- HfNb2Ti3N6 [P312], on the lattice of HfNb2Mo3N6: DFT-r2SCAN calculated E_g 0.00 eV
- BaGe₂ [P-3m1, No. 164]: r²SCAN+rVV10 calculated E_g 0.00 eV [experiment: BaGe2 (orthorhombic, Pnma): band gap = 1.0 eV]